Simulation summary

Ta4VO5(AsO4)5 (P4/n) | r2SCAN+D4 | average volume per atom 12.0 Å³ per atom
ZnY₃PO₃F₂ (R3̄m, no. 166) | DFT-r2SCAN | ΔHf -3.36 eV/atom
BiYSr₄Se₄ (I4/m, no. 87) | r2SCANh | calculated direct gap Eg^dir 1.87 eV | calculated band gap including spin-orbit coupling 1.33 eV | D_calc 5.15 g/cm^3 | E_hull (compound itself excluded from the hull) 60 meV/atom
(101̄0)-oriented BN surface (P6₃mc, no. 186) | r2SCAN+D4 | E_vac − E_VBM 5.80 eV
HgIn4Ge4Si5As6 (Cc) | DD-r2SCANH with spin-orbit coupling | bandgap difference (lowest direct − fundamental, DD-r2SCANH) 0.00 eV
NiPdP4 (P-1) | r2SCAN+D4 | D_calc 5.14 g/cm^3 | E_hull (compound itself excluded from the hull) 23 meV/atom
Zn₂CuPt (I4/mmm, no. 139) | r2SCAN+rVV10 | shear modulus μ 49 GPa | Young's modulus 135 GPa
Li2HgSiO4 (I-42m) | DD-RSH-CAM with spin-orbit coupling | offset of the lowest direct gap above the band gap calculated with DD-RSH-CAM 1.14 eV
Zn10Pd3O16 (Pmmm) | DFT-HSE06 | calculated VBM–CBM gap 2.95 eV
Mn₄(OH)₉F₇·H₂O (P1, no. 1) | r2SCAN+rVV10 (remark: the magnetic order is undecided) | magnetic moment per atom 0.38 Bohr magnetons per atom
Os₃Sn₄O₁₄ (Cmmm, no. 65) | DFT-r2SCAN | D_calc 8.73 g/cm^3 | E_hull (compound itself excluded from the hull) 28 meV/atom | cohesive energy 5.16 eV/atom | DOS(EF) 0.13 per eV per atom
Ni4Pd5 (Immm) | DFT-r2SCAN | site magnetic moment (max.) 1.05 μB | spontaneous magnetization 0.51 T | absolute DOS spin polarization at EF 72 % | E(lowest non-FM order) − E(FM) 24 meV per magnetic atom
Na3LiGa3Ge3O12(OH) (R3c) | DFT-HSE06 | calculated VBM–CBM gap 4.15 eV
(112̄1)-oriented Ni₁₂Sc₂Ge₇ surface (P6̄, no. 174), NM calculation | DFT-r2SCAN | surface formation energy 1.72 J m⁻²
Zr10Pb3B16 (P-6m2) | DFT-r2SCAN | Wulff-averaged surface energy 0.66 J m⁻² | percentage area of the main crystallographic form in the equilibrium habit 82 % | elongation of the crystal's equilibrium form 1
BiNaS₂ (P2/c, no. 13) | HSE06 with spin-orbit coupling | Eg,dir − Eg (HSE06+SOC) 0.01 eV | spin–orbit lowering of the HSE06 gap Eg 0.82 eV